Calculated properties

According to PBE, hexagonal Laves phase HfFe2 (ε_[0001] = +1.5%, uniaxial) (remark: doubtful) has an average DOS within approximately ±0.4 eV of the Fermi level of 0.870 states/eV per atom.